Computed values

CCSD(T)//ωB97X-D3(BJ) predicts that the gas-phase dissociative electron attachment e⁻ + HNiPr2 → (CH3)2CHNHC(CH3)2⁻ + H (parent molecule: diisopropylamine) (remark: not checked against measurements) has a thermochemical threshold energy at 0 K of 3.89 eV.
r2SCAN on r2SCAN+rVV10 geometries gives a C atom (bonded to 2 H and 2 C; one of 2 alike) of intact adsorbed (1,3-cyclohexadiene)(methylcyclopentadienyl)iridium on (2×2)-O_fcc/Ir(111) at θ_O = 0.25 (areal coverage of 0.98 per square nanometer) (remark: the hole is probably overscreened in this small cell) a Bader charge of C (with the core hole, counting its charge) of -1.06 e and an adsorbate's gain of Bader electrons with the core hole (which overstates the charge transfer) of 0.39.
a collision-limit estimate on ωB97M(2)//PBE0-D3(BJ) gives the gas-phase reaction [Sc(OtBu)3]2 → 2 Sc(OtBu)3 (remark: not checked against measurements) a log10 of an upper bound on the high-pressure rate constant in s⁻¹ (200 °C) of -9.4, a log10 of an upper bound on the high-pressure rate constant in s⁻¹ (300 °C) of -3.5 and a log10 of an upper bound on the high-pressure rate constant in s⁻¹ (400 °C) of 0.6.
r2SCAN predicts that Se on O's site in bixbyite In2O3 [Ia-3] has a distance from the Se atom to its nearest neighbour, O (charge +6) of 1.72 Å, a displacement of the Se atom from the lattice site (charge +6) of 1.97 Å, a distance from the Se atom to its nearest neighbour, O (charge +4) of 1.78 Å, a displacement of the Se atom from the lattice site (charge +4) of 1.81 Å, a distance from the Se atom to its nearest neighbour, O (charge +2) of 1.86 Å and a displacement of the Se atom from the lattice site (charge +2) of 0.92 Å.
CCSD(T)//ωB97X-D3(BJ) gives the formation of Ni(C$_{2}$H$_{5}$)I(CO)$_{3}$ from Ni(CO)$_{3}$ and CH$_{3}$CH$_{2}$I by gas-phase oxidative addition (remark: the same calculation in ωB97M-V missed its lab check on transition metals' reaction enthalpies; a large T1 diagnostic; the path may end in a higher isomer of the product) a reaction enthalpy at 298 K of -34.3 kJ/mol.
r2SCAN gives phosphorus replacing oxygen ($\mathrm{P_{O}}$) in corundum (aluminium oxide) (N↑ − N↓ equivalent to 0 μB at q = +3 and 1 μB at q = +2, higher-lying local minimum at q = +3) (remark: it has rearranged away from the named sites; one charge is never the lowest (negative U); such barriers missed their lab check, and real ones can be far lower) a classical capture barrier from the configuration-coordinate curves (electron capture at charge +3) of 1.27 eV, a Marcus capture barrier (electron capture at charge +3) of 0.67 eV, a classical capture barrier from the configuration-coordinate curves (hole capture at charge +2) of 0.00 eV and a Marcus capture barrier (hole capture at charge +2) of 0.00 eV.
r2SCAN predicts that an O atom (bonded to 2 In and 2 Zn; 2.90 Å from the defect) at an O vacancy holding one H (charge -1; as H on metal; the missing O was bonded to 4 Zn; nearest metals Zn at 1.8 Å, Zn at 1.9 Å, Zn at 2.4 Å, Zn at 2.6 Å and Zn at 3.2 Å) in amorphous In-Zn oxide (In:Zn = 1:5) (remark: not checked against measurements; a learned potential made the glass; it may ionize in a larger cell; metals trap two of the electrons, and in HSE06 such forms are almost never as stable as charge +1; without the cell's charged background, about 0.2 eV higher per unit of positive charge; with the core hole its sign may differ) has an initial-state O 1s binding-energy shift (relative to its element's mean in the defect-free film) of 0.02 eV and an initial-state O 1s binding-energy shift (relative to the same atom without the defect) of 0.04 eV.
B2GP-PLYP-D3(BJ)//ωB97X-D3(BJ) predicts that the gas-phase dissociative electron attachment e⁻ + GaHCl2 → GaCl2⁻ + H (remark: not checked against measurements) has a thermochemical threshold energy at 0 K of 0.18 eV.
ωB97M-V//PBE0-D3(BJ) predicts that the gas-phase reaction La(OMe)3 + H2O → La(OH)(OMe)2 + MeOH (remark: not checked against measurements; the saddle lies below the separated products; the reactants first form a complex; the barrier from the reactants' complex may be much higher) has an activation enthalpy at 298 K (one step, from separated reactants) of -63.3 kJ/mol, a Gibbs energy of activation at 298 K and 1 bar (one step, from separated reactants) of -18 kJ/mol, a Gibbs energy of activation at 500 K and 1 bar (one step, from separated reactants) of 14 kJ/mol and a Gibbs energy of activation at 700 K and 1 bar (one step, from separated reactants) of 46 kJ/mol.
HISS predicts that the molecular O$_{2}$ interstitial defect in amorphous InGaO (In/Ga = 2/1) (at a site beside a void where it rests at charge 0 as a triplet O2 molecule, with O bonded to Ga at 2.33 Å, and O bonded to In at 2.41 Å) (remark: a learned potential made the glass; not checked against measurements, and a related check on crystals missed; one site in one model) has a transition level below conduction band (0/-1) of 1.80 eV.
PBEsol predicts that the band of the symmetric Ge-H stretch of GeH3 bonded to Si (one mode per cell) at the reacting site after the step GeH4(g) → GeH3* + H* (at two bonded surface atoms (bare Si and bare Si)) on Si(110) surface with all other sites capped by H (A$_{cell}$ = 1.3 nm²) (remark: the product may have lower forms) has a harmonic wavenumber of 2052 cm-1.
PBEsol predicts that phosphorus replacing silicon ($\mathrm{P_{Si}}$) in beta-trisilicon tetranitride (q = +1) has an on-site force constant of P (softest direction) of 39.9 eV/Å², an on-site force constant of P (intermediate direction) of 44.0 eV/Å² and an on-site force constant of P (stiffest direction) of 45.4 eV/Å².
rev-vdW-DF2 gives CN-covered Al/Sc-terminated Al$_{3}$Sc(111) (lateral cell area: 1.16 nm²) (remark: the surface itself rearranges) a work function (0.9 per nm²) of 4.34 eV, a mean Bader charge per adsorbate (0.9 per nm²) of -2.90 e, a work function (5.2 per nm²) of 4.43 eV and a mean Bader charge per adsorbate (5.2 per nm²) of -2.10 e.
r2SCAN-D4//ωB97X-D3(BJ) gives gaseous MoClBr2⁺ (triplet, cation of: dibromochloromolybdenum) (remark: the singlet is spin-contaminated, so the true gap is probably about twice this) an electronic energy of the singlet relative to the triplet of 0.21 eV.
r2SCAN + T-matrix and Boltzmann transport predicts that tungsten replacing carbon ($\mathrm{W_{C}}$) in 3C-carborundum (defect charge +4, off-center W resembling an interstitial next to a vacancy, scattering by free carriers excluded, 1e20 defects per cm³) (remark: this method missed its lab check on dopants that give free carriers; the defect's scattering is probably a little low) has a mean phonon-defect scattering rate from the force-constant change alone (2 THz) of 1.4 ns⁻¹, a mean phonon-defect scattering rate from the force-constant change alone (3 THz) of 11 ns⁻¹, a mean phonon-defect scattering rate from the force-constant change alone (4 THz) of 110 ns⁻¹, a mean phonon-defect scattering rate from the force-constant change alone (6 THz) of 220 ns⁻¹, a mean phonon-defect scattering rate from the force-constant change alone (8 THz) of 200 ns⁻¹ and a mean phonon-defect scattering rate from the force-constant change alone (12 THz) of 240 ns⁻¹.
r2SCAN+rVV10 predicts that cluster of 6 Ag atoms on Ag(111) (lowest-energy non-flat-lying structure) has a shortest Ag-Ag distance within the cluster of 2.69 Å, a shortest distance to a surface Ag atom of 2.69 Å, a net Bader charge on the cluster of -0.01 e, a net Hirshfeld spin moment on the cluster of 0.0 μB and an adhesion energy against the free cluster frozen in this shape (positive if bound) of 6.89 eV.
PBEsol ΔSCF on r2SCAN+rVV10 geometries predicts that an N atom (in C4H15HfN2O3Si; bonded to 2 C, Si and Hf) of the adsorbed product of the step Hf-O-H* + SiH(NMe2)3 → Hf-O-SiH(NMe2)2* + HNMe2 (earlier: HfCl4 binds at O-H and loses Cl as HCl, then H2O replaces the grafted group's Cl with OH, releasing HCl (three times)) on α-cristobalite SiO2(101) with 4.9 single silanols per nm² (coverage 0.61 per nm²) (remark: not checked against measurements; the product may have lower forms) has a core-level N 1s binding-energy shift (relative to N bonded to 2 C and Si in gaseous SiH(NMe2)3) of 1.02 eV.
harmonic transition-state theory on RPBE//rev-vdW-DF2 predicts that the SiCl$_{2}$I$_{2}$* → SiClI$_{2}$* + Cl* step on the Si-terminated PtSi(011) slab (axes b < a < c) (remark: a pose with a barely broken bond is lower; further bonds break past the saddle; the reactant is unbound in this method, so this means little) has a log10 of the forward rate constant in s⁻¹ (200 °C) of 7.3, a log10 of the forward rate constant in s⁻¹ (300 °C) of 8.3 and a log10 of the forward rate constant in s⁻¹ (400 °C) of 9.0.
r2SCAN predicts that an O atom (bonded to 3 In and 1 Zn; 2.71 Å from the defect) at interstitial H (charge -1; as H on metal; nearest metals In at 1.7 Å, In at 1.9 Å, In at 2.7 Å, In at 2.8 Å and In at 3.4 Å) in a-In-Zn-O (cation ratio In:Zn = 1:1) (remark: not checked against measurements; a learned potential made the glass; usually not the lowest form at this charge; without the cell's charged background, about 0.2 eV higher per unit of positive charge; with the core hole its sign may differ) has an initial-state O 1s binding-energy shift (relative to its element's mean in the defect-free film) of 0.14 eV and an initial-state O 1s binding-energy shift (relative to the same atom without the defect) of 0.13 eV.
HSE06 predicts that cubic perovskite BaNbO$_{3}$ [Pm-3m, no. 221] (cell and coordinates from the r²SCAN meta-GGA) has a product ρλ of resistivity and mean free path (constant mean free path) of 15.3 ×10⁻¹⁶ Ω m².
r2SCAN+rVV10 gives monoclinic (P21/c) Hf0.25Zr0.75O2 with uncompensated vacancies on 3.12% of the O sites (stress-free, one quasi-random Zr24Hf8O62 cell) (remark: not checked against measurements) a mean static permittivity (at fixed strain) of 19.4, a mean optical permittivity of 5.38, a lowest principal static permittivity (at fixed strain) of 15.8, a middle principal static permittivity (at fixed strain) of 20.4 and a highest principal static permittivity (at fixed strain) of 22.1.
r2SCAN predicts that an O atom (bonded to 2 Ga and 1 Zn; 2.59 Å from the defect) at an O vacancy holding one H (charge -1; as H on metal; the missing O was bonded to 2 Ga and 1 Zn; nearest metals Ga at 1.7 Å, Ga at 1.8 Å, Zn at 3.1 Å, Zn at 3.3 Å and In at 3.4 Å) in a-InGaZnO$_{4}$ (low density, 5.24 g/cc) (remark: such values missed their lab check; a learned potential made the glass; metals trap two of the electrons, and in HSE06 such forms are almost never as stable as charge +1) has a quadrupole coupling C_Q of ¹⁷O of 4.85 MHz and a field-gradient asymmetry η of 0.34.
PBEsol ΔSCF on HSE06+D3(BJ) geometries gives a Hf atom (bonded to 1 F at 1.91 Å and 7 O at 2.06 to 2.66 Å; bonded to the added F; 2.7 Å into the amorphous HfO2 from the interface) at an O dangling bond (backed by one Hf) with F in place of the O (charge 0; 1.3 Å into the amorphous HfO2 from the interface) in a stack of amorphous HfO2 on monolayer WSe2 (remark: atoms' shifts narrowly missed their lab check; one small model of the interface; the frozen core made Hf's shifts 21% too large in test molecules) a core-level Hf 4f binding-energy shift (relative to the same atom without the defect) of 0.31 eV, an initial-state part of the Hf 4f shift (relative to the same atom without the defect) of 0.27 eV and a final-state (screening) part of the Hf 4f shift (relative to the same atom without the defect) of 0.04 eV.
PBEsol predicts that (Dy, Ta) co-doped rutile TiO$_{2}$ with 1 Dy and 1 Ta on Ti sites in 8 formula units (lowest-energy configuration found, relaxed to zero stress, space group Cm, parent rutile axes with a ≤ b) (remark: not checked against measurements; the cell is polar, so this may be a frozen ferroelectric's response; undoped rutile TiO2 comes out much too soft; includes local shifts around the defects) has an ionic polarization from formal charges of 5.7 μC/cm².